First-principles data

According to DFT (LDA), the (11-20) surface of Al2CS (space group R3m) (13.8 Å film) (remark: doubtful: it includes the strain energy of another functional's geometry) has a surface energy of 1.40 J/m2.
At the DFT-PBE level, a (010) slab of orthorhombic TiGeO4 (space group Cmmm) (6.5 Å film) shows an electron affinity of 6.00 eV.
At the DFT (LDA) level, trigonal ZnCd2Mn3Te6 (space group P312) (remark: not the ground state) shows a net moment of 1.13 μB/atom.
At the PW91 level, KScHfSnO6 (space group Pm) (remark: doubtful) shows a hole mass (harmonic mean over directions) of 3.628 m_e.
At the SevenNet-0 (machine-learned potential) level, monoclinic Al2Ge2O7 (space group C2/c) shows an energy of formation of -2.31 eV/atom.
At the SCAN level, the (11-20) surface of Mg2AsCl (space group R3m) (4.4 Å film) shows an electron affinity of 3.54 eV.
At the DFT-PBE level, a (10-10) slab of trigonal Rb2SnF6 (space group P-3m1) (5.4 Å film) shows a mean distance to the nearest neighbour of 2.219 Å, a distance between the film's outermost nuclei of 3.275 Å and a shortest distance between two atoms of 1.996 Å.
At the DFT-PBEsol level, a neutral Be-site vacancy (V_Be) (site 2 of 4) in monoclinic CdBe4S3Se2 (space group Cm) (30-atom cell, from the pure elements) (remark: doubtful) shows a defect formation energy of 3.68 eV.
At the DFT-r2SCAN level, a (100) slab of tetragonal SrCu2Sb2 (space group P4/nmm) (9.0 Å film) (remark: doubtful: it includes the strain energy of another functional's geometry) shows a surface energy of 0.63 J/m2.
According to DFT-PBE, a neutral Si-on-Ge antisite (site 8 of 9) in Ge3Si (space group Cm) (36-atom cell, Ge-rich) has a defect formation energy of 0.00 eV.
According to DFT (LDA), a neutral Se antisite on the Mg site (Se_Mg) in rhombohedral MgCdSe2 (space group R3m) (28-atom cell, from the pure elements) (remark: doubtful: it includes the strain energy of another functional's geometry) has a defect formation energy of 3.90 eV.
At the DFT-PBEsol level, a (001) slab of TiO2(B) (19.0 Å film) (remark: doubtful: it includes the strain energy of another functional's geometry) shows a surface energy of 0.59 J/m2. Experimentally, TiO2 (rutile, P42/mnm) has a mean surface energy of 2.2 J/m² (anhydrous surface).